phosphosilicate glass with one P to eight Si (modelled as Si32P4O74), reaction P-O + CH3OH → P-OCH3 + H-O of one molecule with one P-O bond, at one 1.56 Å bond picked as typical, with the attacked P bonded to 4 O, and the leaving O to 1 P and 1 Si at an angle of 144° to the bond | rev-vdW-DF2 on r2SCAN+rVV10 geometries (remark: not checked against measurements; the glass is a bond-switching model) | energy of the molecule beside the bond before it reacts (relative to the free gas and the empty glass): -0.58 eV
OSG network (SiCOH) of composition Si22C22O33H66 with as many CH3 groups as silicon atoms, reaction Si-CH3 + HBr → Si-Br + CH4 of one molecule with one Si-CH3 bond, representative 1.84 Å Si–C bond, attacked Si with O at 1.62, 1.63, 1.63 Å and C at 1.84 Å, leaving C bonded to 3 H and 1 Si, angles to the bond 111°, 111°, 111° | r2SCAN+rVV10 (remark: not checked against measurements; the glass is a bond-switching model) | energy of the molecule beside the bond before it reacts (relative to the free gas and the empty glass): -0.12 eV
a-CaMgSi2O6, reaction Ca-O + NH3 → Ca-NH2 + H-O of one molecule with one Ca-O bond, selected Ca–O bond, r = 2.31 Å, low TS and product energy, Ca (attacked) bound to 6 O, O (leaving) bound to 1 Si and 2 Ca at 108° and 132° to the bond | r2SCAN+rVV10 (remark: not checked against measurements; a learned potential made the glass; other bonds change too; the search is unsure in glasses with a metal) | energy of the molecule beside the bond before it reacts (relative to the free gas and the empty glass): -0.49 eV
amorphous GeSe, reaction Ge-Se + HF → Ge-F + H-Se of one molecule with one Ge-Se bond, at one 2.37 Å bond picked for a low transition state, with the attacked Ge bonded to 2 Se and 2 Ge, and the leaving Se to 2 Ge at an angle of 113° to the bond | rev-vdW-DF2 on r2SCAN+rVV10 geometries (remark: not checked against measurements; a learned potential made the glass) | energy of the molecule beside the bond before it reacts (relative to the free gas and the empty glass): -0.34 eV
Si42C10O64 model of amorphous silicon oxycarbide containing 9 at.% carbon and no hydrogen, reaction Si-O + HBr → Si-Br + H-O of one molecule with one Si-O bond, one bond selected for low ETS, r = 1.65 Å, θ(Si–O–Si) = 92°, nearest neighbors of attacked Si: 3 O and 1 C, of leaving O: 2 Si | rev-vdW-DF2 on r2SCAN+rVV10 geometries (remark: not checked against measurements; the glass is a bond-switching model) | energy of the molecule beside the bond before it reacts (relative to the free gas and the empty glass): -0.50 eV
silicon-rich amorphous SiN:H containing 13 at.% hydrogen (modeled as Si52N56H16), reaction Si-H + HCl → Si-Cl + H2 of one molecule with one Si-H bond, one site selected as typical, initial bond length 1.48 Å, attacked Si linked to 1 H and 3 N, leaving-group H to 1 Si | rev-vdW-DF2 on r2SCAN+rVV10 geometries (remark: not checked against measurements; the glass is a bond-switching model) | energy of the molecule beside the bond before it reacts (relative to the free gas and the empty glass): -0.43 eV
a-Al2SiO5, reaction Al-O + HCl → Al-Cl + H-O of one molecule with one Al-O bond, one representative bond of length 1.81 Å between the attacked Al (bound to 4 O) and the departing O (bound to 1 Si and 2 Al, at 112° and 122° to the bond) | rev-vdW-DF2 on r2SCAN+rVV10 geometries (remark: not checked against measurements; a learned potential made the glass; other bonds change too; the search is unsure in glasses with a metal) | energy of the molecule beside the bond before it reacts (relative to the free gas and the empty glass): -0.09 eV
amorphous Si28B6P4O75 (BPSG, 3 B : 2 P : 14 Si), reaction P=O + H2 → P(H)-OH of one molecule with one P=O bond, at one 1.45 Å P=O bond picked for a low product, with the attacked P bonded to 4 O, and the double-bonded O to 1 P | r2SCAN+rVV10 (remark: not checked against measurements; the glass is a bond-switching model) | energy of the molecule beside the bond before it reacts (relative to the free gas and the empty glass): 0.33 eV
amorphous Hf2Si2O5N2, reaction Hf-O + NH3 → Hf-NH2 + H-O of one molecule with one Hf-O bond, at one 1.89 Å bond picked as typical, with the attacked Hf bonded to 3 O and 2 N, and the leaving O to 1 Si and 1 Hf at an angle of 157° to the bond | PBE0-D3(BJ) on r2SCAN+rVV10 geometries (remark: not checked against measurements; a learned potential made the glass; the search is unsure in glasses with a metal) | energy of the molecule beside the bond before it reacts (relative to the free gas and the empty glass): -0.61 eV
amorphous C96H54 (a-C:H, [H] = 36 at.%), reaction C=C + HBr → C(Br)-CH of one molecule with one C=C bond, at one 1.35 Å bond picked for a low transition state, with the attacked C bonded to 1 H and 2 C, and the double bond's other C to 1 H and 2 C at angles of 118° and 125° to the bond | r2SCAN on r2SCAN+rVV10 geometries (remark: not checked against measurements; the glass is a bond-switching model; the molecule is no longer intact at the start) | energy of the molecule beside the bond before it reacts (relative to the free gas and the empty glass): -0.40 eV
low-density SiO2 glass, reaction Si-O + NH3 → Si-NH2 + H-O of one molecule with one Si-O bond, for one representative 1.61 Å Si–O bond, attacked Si coordinated by 4 O, leaving O by 2 Si, Si–O–Si angle 146° | rev-vdW-DF2 on r2SCAN+rVV10 geometries (remark: not checked against measurements; the glass is a bond-switching model; the starting state may be no true minimum) | energy of the molecule beside the bond before it reacts (relative to the free gas and the empty glass): -0.39 eV
a-GeSe2, reaction Ge-Se + H2S → Ge-SH + H-Se of one molecule with one Ge-Se bond, for one representative 2.36 Å Ge–Se bond, attacked Ge coordinated by 4 Se, leaving Se by 2 Ge, Ge–Se–Ge angle 102° | rev-vdW-DF2 on r2SCAN+rVV10 geometries (remark: not checked against measurements; a learned potential made the glass) | energy of the molecule beside the bond before it reacts (relative to the free gas and the empty glass): 0.35 eV